| crystal | space group | functional | result |
|---|---|---|---|
| MoNi$_{9}$Si$_{2}$ | No. 123 | r²SCAN | average Bader volume per Mo atom 12.6 Å^3; average Bader volume per Ni atom 10.6 Å^3; average Bader volume per Si atom 11.1 Å^3 |
| manganese(II) niobate | No. 12 | r²SCAN+U | average spin moment per Mn atom including induced moments 5 μ_B |
| CrHfTaO6 | P42nm | r²SCAN+U | net magnetization 0.00 μ_B/atom |
| Ni$_{2}$VTe$_{3}$ | No. 11 | r²SCAN+rVV10 | shear elastic modulus 20.3 GPa; Young's modulus E 50.9 GPa; Poisson's ratio ν 0.25; ρ 6.95 g/cm^3; bulk modulus B 30.2 GPa; universal elastic anisotropy (A$_{U}$) 2.4 |